[r2SCAN meta-GGA] TiNb (space group P4/nmm): length of lattice vector a = 3.284 angstrom, c lattice constant = 6.517 angstrom, mass per unit volume = 6.652 g/cm^3, nearest-neighbor distance averaged over all atoms = 2.813 angstrom, minimum interatomic distance = 2.802 angstrom
[DFT (PBEsol)] BaZnGe, (11-20) surface slab, thickness: approx. 9 Å: theoretical E_gap = 0.00 eV
[optB88-vdW] Hf3S2SeTe3 (space group R3, No. 146), nanosheet, 1-layer (remark: doubtful): electron affinity χ = 4.75 eV
[DFT (PBEsol)] Cr3GaTiSe8 (space group R3m, No. 160), neutral selenium monovacancy (next to 3 Cr), 26-site supercell, all Δμ = 0 relative to the elemental phases: E_form = 2.43 eV
[MACE-MPA-0 (machine-learned potential)] CuSn2As3 (space group Cc, No. 9): G_VRH = 16.33 GPa, isotropic Young's modulus in the Voigt–Reuss–Hill (VRH) scheme = 44.31 GPa, polycrystalline Poisson's ratio ν (Hill average) = 0.356, longitudinal wave velocity of the polycrystalline aggregate = 3.637 km/s, vt (polycrystal) = 1.718 km/s, Debye temperature from elastic wave velocities = 193.6 K
[DFT (PBEsol)] WFeIr6 (space group P4/mmm, No. 123), neutral iridium monovacancy (site 1 of 2), simulation box of 32 atoms: average outward breathing displacement of the defect's nearest neighbours = -0.021 angstrom, maximum atomic displacement in the host lattice = 0.046 angstrom
[r2SCAN meta-GGA] lutetium scandate(11-20) surface (space group P63/mmc, No. 194), t_film = 5.3 Å: surface formation energy = 1.58 J m-2
[HSE12] Ni4ZnAl3(110) surface (space group P4/mmm, No. 123), t_film = 6.1 Å: work function φ = 4.86 eV
[B3PW91] orthorhombic SZO (space group Pnma, No. 62): theoretical widest DOS gap near the Fermi level EF = 5.611 eV, theoretical energy of the lowest unoccupied state relative to the highest occupied state = 5.611 eV
[r2SCAN meta-GGA] Ni2Se3 (space group R-3c, No. 167): density of states within about 0.4 eV of the Fermi energy = 0.561 states/eV per atom
[BEEF-vdW] Mn2CoCu3Ni2 (space group Fmmm): magnetic moment = 1.23 μB/atom
[optB88-vdW] NbSnS2Se2 (space group P-3m1, No. 164), aluminum at the tin position, 1-in-4 replacement: density of states within about 0.4 eV of the Fermi energy = 0.348 states/eV per atom
[HSE06 hybrid DFT] Na2IrO4 (space group C2/m, No. 12): maximum local spin moment = 0.517 Bohr magnetons
[DFT (PBEsol)] double perovskite calcium orthotellurate: theoretical widest DOS gap near the Fermi level EF = 3.523 eV, theoretical energy of the lowest unoccupied state relative to the highest occupied state = 3.523 eV
[r2SCAN+rVV10] MnC2O6 (space group R-3, No. 148), nanosheet, 1-layer: magnetic moment = 0.33 μB/atom
[PET-MAD-S 1.6 (machine-learned potential)] Zn7Al(100) surface (space group I4/mmm, No. 139), t_film = 9.7 Å: surface formation energy = 1.07 J m-2
[r2SCAN meta-GGA] cadmium silicon phosphide (space group I-42d, No. 122), gold at the cadmium position, 1-in-10 replacement: length of lattice vector a = 5.689 angstrom, c lattice constant = 10.41 angstrom, ⟨dNN⟩ (dopant site, 4-fold coordination) = 2.456 angstrom, ΔV/V (per-atom volumes) = -0.843 %
[r2SCAN meta-GGA] HfGeSi2O8 (space group Immm), neutral Si vacancy, 48-atom cell, from the pure elements: E_form = 13.66 eV
[r2SCAN meta-GGA] Li2MgGeTe4 (space group I-4), neutral Ge vacancy, 32-atom cell, from the pure elements: E_form = 2.89 eV
[HISS] germanium disulfide (space group P42/nmc, No. 137), carbon at the germanium position, 1-in-8 replacement: theoretical widest DOS gap near the Fermi level EF = 2.055 eV, theoretical energy of the lowest unoccupied state relative to the highest occupied state = 2.055 eV [experimental value: undoped GeS2 (amorphous): optical gap 3.15 eV]
[DFT (PBEsol)] Fe4CoAl5 (space group P4/mmm, No. 123), manganese at the cobalt position, 1-in-4 replacement: energy of substitution = 0.92 eV
[PET-OMAD-S (machine-learned potential)] Ba2TeH2 (space group I4/mmm), (101) surface, 12.4 Å film: surface formation energy = 0.48 J m-2
[DFT (PBEsol)] GdCu4In (space group F-43m, No. 216), neutral gadolinium monovacancy, 24-site supercell, all Δμ = 0 relative to the elemental phases: E_form = 2.73 eV
[r2SCAN meta-GGA] Ca2RuIr3Si4 (space group P-4m2, No. 115), yttrium at the calcium position, 1-in-8 replacement: density of states within about 0.4 eV of the Fermi energy = 0.434 states/eV per atom
[OFR2] Al2AsSb (space group Cm, No. 8): density of states within about 0.4 eV of the Fermi energy = 0.310 states/eV per atom
[HSE06 hybrid DFT] BaTiH4 (space group R-3m), (11-20) surface, 5.2 Å film (remark: doubtful): electron affinity χ = 1.36 eV
[r2SCAN+rVV10] Ru3Al2Si (space group P2/m): theoretical E_gap = 0.00 eV
[r2SCAN+rVV10] HfSnPtSe6 (space group R3, No. 146): average electron effective mass = 1.21 m0
[EAM (force field)] NiAgAl3 (space group R3m, No. 160): elastic stiffness c44 = 30.87 GPa, polycrystalline Poisson's ratio ν (Hill average) = 0.344, longitudinal wave velocity of the polycrystalline aggregate = 5.221 km/s, vt (polycrystal) = 2.544 km/s, Debye temperature from elastic wave velocities = 339.6 K
[r2SCAN+D3(BJ)] In3GaAs3Sb (space group P1), neutral Ga interstitial, 32-atom cell, from the pure elements (remark: doubtful: it includes the strain energy of another functional's geometry): E_form = 1.98 eV
[SCAN+rVV10] NbCuTe2 (space group P21/m, No. 11) (remark: doubtful: it includes the strain energy of another functional's geometry): formation energy per atom = -0.37 eV per atom
[HSE06 hybrid DFT] Sc4InC2S (space group P-6m2, No. 187), neutral nitrogen interstitial, simulation box of 32 atoms: density of states within about 0.4 eV of the Fermi energy = 0.202 states/eV per atom